Computed values

At the rev-vdW-DF2 level, ordered Sn0.5Ge0.5Se in Pmc21, #26 shows a ΔHf of -0.35 eV per atom.
According to GGA-PBE, the (010) facet of niobium pentoxide (Nb2O5) in Pmmn, #59 (13.0 Å film) has an electron affinity (EA) of 4.42 eV. Experimentally, Nb2O5 (phase not stated) has an electron affinity of 4.25 eV.
According to HSE, a two-dimensional structure of In3Al2GaSe3Te3 has a theoretical Eg of 1.30 eV.
According to RPBE, the (10-10) facet of wurtzite silicon carbide (10.7 Å film, hydrogen-capped) (remark: doubtful: it includes the strain energy of another functional's geometry) has a surface energy referenced to the bulk and molecular H2 of -0.027 J/m^2.